With r2SCAN meta-GGA, we obtain for ScZrRu (space group Cmcm) a mean interband ε2 from 800 to 2500 nm of 34. With r2SCAN+rVV10, we obtain for Mg2Al2Se5 (space group P-3m1) a hole mass (in the ab plane) of 1.2 m_e. Calculations on Au3SnBi (space group P21/c) with r2SCAN meta-GGA yield a states at Fermi level with spin-orbit coupling of 0.37 per eV per atom. Calculations on LaIn2Ge (space group P4/mmm) with r2SCAN meta-GGA yield an absorption of a small sphere in water (400 to 700 nm) of 16 μm²/μm³ and an absorption of a small sphere in water (700 to 1350 nm) of 3.5 μm²/μm³. Calculations on the cesium silver sulfide CsAg3S2 (space group #12) with r2SCAN meta-GGA yield an elastic constant (C46) of 6.4 GPa. Calculations on the scandium chromium indium carbide Sc2CrInC (space group #123) with r2SCAN meta-GGA yield a formation energy of -0.53 eV per atom. Calculations on BaNd2ZnS5 (space group I4/mcm) with r2SCAN meta-GGA yield a mean Bader basin volume (Ba) of 26.3 Å³, a mean Bader basin volume (Nd) of 18.5 Å³, a mean Bader basin volume (Zn) of 12.3 Å³ and a mean Bader basin volume (S) of 27.4 Å³. Calculations on CaMg11Al (space group C2/m) with r2SCAN meta-GGA yield a resistivity times mean free path along worst axis of 18.6 ×10⁻¹⁶ Ω m².